Simulation summary

According to r²SCAN+rVV10, magnesium telluride [P4/nmm, #129] (no spin) has a formation energy of -0.9 eV/atom. As measured, MgTe (wurtzite (B4), P63mc) has a formation enthalpy of -208 kJ/mol (298 K).

According to r²SCAN+U, WOs4Mn3Ba8O24 [R-3m, #166] has a formation energy of -2.4 eV/atom.

At the r²SCAN+U level, ZrRhGaO5 [Pbam, #55] shows a formation energy of -2.3 eV/atom.

According to r2SCAN meta-GGA, silver metagermanate [Aem2, #39] has a formation energy of -0.9 eV/atom.

At the r²SCAN+rVV10 level, AlCd4PTe4 [I-4, #82] shows a formation energy of -0.5 eV/atom.

According to r2SCAN meta-GGA, BaSr2MoSe6 [I41/acd] has a formation energy of -1.5 eV/atom.

According to r2SCAN meta-GGA, Nb3GaN6 [P-3m1, #164] has a formation energy of -0.6 eV/atom.

According to r²SCAN+rVV10, CdBr2Cl3 [P-1, #2] has a formation energy of -0.7 eV/atom.